Crystal; Case; Functional; Remark; Solute segregation energy, referenced to an interstitial site in bulk Cu (negative values favour segregation) [eV]
N at the Σ3 (111)[1-10] symmetric tilt grain boundary in fcc Cu; substituting for Cu 1.1 Å from the boundary plane, one solute atom per 0.66 nm²; DFT (r2SCAN); "this method missed its lab check; the solute relaxes over 1 Å off that site"; 0.71